Simulation summary

Formula  Space group  Method  Remark  Result
trigonal FeMn2YSr2O9  P-3c1, no. 165  r2SCAN+U  -  bulk modulus 185 GPa
Co2PdZn2  P4/nmm  r2SCAN  the magnetic order is undecided  net spin moment 0.7 μ_B/atom